DFT results

- Ir(111) (clean surface), HfCl4 adsorbed, 1.02 nm² cell: r2SCAN+rVV10 minimum interatomic distance between Hf of the adsorbed molecule and Ir of the substrate surface 2.54 Å, minimum interatomic distance between Cl of the adsorbed molecule and Ir of the substrate surface 2.46 Å, adsorption-induced elongation of the molecule's longest-stretched Hf-Cl bond 9 %, net QTAIM (Bader) charge of the adsorbed species 0.00 e